Simulation summary

Calculations on PbCuO₂ (lead copper oxide) (Imma) with HSE06 yield a calculated band gap of 1.9 eV. With r²SCAN+rVV10, we obtain for Ca₂Ge₂ICl₅ (P-3m1) a calculated band gap of 0.1 eV. With r²SCAN, we obtain for CaYNiSi2 (C2/m) a calculated band gap of 0.0 eV. Calculations on KMnCl₃ (potassium manganese chloride) (Pnma) with r²SCAN yield a calculated band gap of 3.7 eV. With r²SCAN+U+rVV10, we obtain for LiVBr₄ (lithium vanadium bromide) (P2₁/c) a calculated band gap of 1.2 eV. With r²SCAN, we obtain for CsIrS₂ (cesium iridium sulfide) (R-3m) a calculated band gap of 1.5 eV. With r²SCAN+U, we obtain for Ca₂CrF₆ (calcium chromium fluoride) (Pmma) a calculated band gap of 3.0 eV. With r²SCAN, we obtain for ZnS₂O₇ (P-1) a calculated band gap of 5.6 eV.